First-principles data

Within scalar-relativistic MP2, an isolated neutral Ca–Cr atom pair (lowest state found, referenced to the free atoms) (remark: not checked against measurements) is found to have a V(r = 1.2 Å) of 28.08 eV, a V(r = 1.5 Å) of 8.062 eV, a V(r = 1.6 Å) of 6.385 eV, a V(r = 2 Å) of 2.593 eV, a V(r = 2.2 Å) of 1.374 eV and a V(r = 2.4 Å) of 0.590 eV.

Within scalar-relativistic ωB97M-V, an isolated neutral Ca–Rb atom pair (lowest state found, referenced to the free atoms) (remark: not checked against measurements) is found to have a V(r = 3.25 Å) of 0.490 eV, a V(r = 3.5 Å) of 0.192 eV and a V(r = 3.75 Å) of 0.021 eV.

Within scalar-relativistic LDA, an isolated neutral Y–Au atom pair (lowest state found, referenced to the free atoms) (remark: not checked against measurements) is found to have a V(r = 0.8 Å) of 666.7 eV, a V(r = 0.9 Å) of 402.7 eV, a V(r = 1 Å) of 246.9 eV, a V(r = 1.1 Å) of 153.9 eV, a V(r = 1.2 Å) of 96.92 eV and a V(r = 1.3 Å) of 61.25 eV.

Within scalar-relativistic PBE0, an isolated neutral Br–Sb atom pair (lowest state found, referenced to the free atoms) (remark: not checked against measurements) is found to have a V(r = 1.3 Å) of 61.94 eV, a V(r = 1.4 Å) of 41.24 eV, a V(r = 1.5 Å) of 26.90 eV, a V(r = 1.6 Å) of 16.95 eV, a V(r = 1.8 Å) of 5.374 eV and a V(r = 2 Å) of 0.100 eV.